{"compound": "Cr3PtAu4", "space_group": "Cmmm", "method": "DFT-HSE06", "remark": "not the ground state", "net magnetic moment [μB per atom]": 1.70}
{"compound": "CsCl-type DyAl (110)", "system": "5.0 Å thick film", "method": "DFT (LDA)", "remark": "doubtful: the cells may be in different spin or electronic states, so their differences needn't come from the stated change", "net magnetic moment [μB per atom]": 2.59}
{"compound": "iron chromium sulfide (010)", "space_group": "C2/m", "system": "6.2 Å thick film", "method": "DFT-PBEsol", "remark": "doubtful", "net magnetic moment [μB per atom]": 0.21}
{"compound": "Fe3Co (100)", "space_group": "P4/nmm", "system": "7.0 Å thick film", "method": "DFT-PBEsol", "net magnetic moment [μB per atom]": 2.45}
{"compound": "LiFePb2O6", "space_group": "R3", "method": "DFT-r2SCAN", "remark": "doubtful: the run may have ended in a false, metastable or unconverged electronic or spin state", "net magnetic moment [μB per atom]": 0.12}
{"compound": "ScFe4As2", "space_group": "P42/mnm", "system": "(100) surface, 6.9 Å film", "method": "DFT-HSE06", "net magnetic moment [μB per atom]": 1.52}
{"compound": "Co3PtCu3", "space_group": "R3m", "method": "DFT-PBEsol", "net magnetic moment [μB per atom]": 0.72}
{"compound": "Ti5Ni4Pd2Al", "space_group": "Imm2", "method": "DFT (LDA)", "net magnetic moment [μB per atom]": 0.00}
{"compound": "ScCoNiGe2 (100)", "space_group": "I-4m2", "system": "7.6 Å thick film", "method": "DFT (LDA)", "net magnetic moment [μB per atom]": 0.00}
{"compound": "IrNiO4 (001)", "space_group": "P2/c", "system": "7.5 Å thick film", "method": "DFT-r2SCAN", "net magnetic moment [μB per atom]": 0.19}
{"compound": "AuCu3-type UPb3", "space_group": "Pm-3m", "system": "(111) surface, 10.9 Å film", "method": "LDA (VWN)", "remark": "not the ground state", "net magnetic moment [μB per atom]": 0.66}
{"compound": "CrIrCo2 (001)", "space_group": "Cmcm", "system": "4.0 Å thick film", "method": "HSE03", "net magnetic moment [μB per atom]": 1.92}
{"compound": "RbCuMnTe2", "space_group": "F222", "method": "DFT-r2SCAN", "net magnetic moment [μB per atom]": 1.00}
{"compound": "ZrVSnSe6", "space_group": "Cm", "system": "two-dimensional structure, 2-layer-thick film", "method": "r2SCAN+D3(BJ)", "net magnetic moment [μB per atom]": 0.12}
{"compound": "Co2Ge", "space_group": "Pnma", "method": "DFT-PBEsol", "net magnetic moment [μB per atom]": 0.25}
{"compound": "Ta2MnFe7Cd2", "space_group": "Pm", "method": "DFT-HSE06", "net magnetic moment [μB per atom]": 1.56}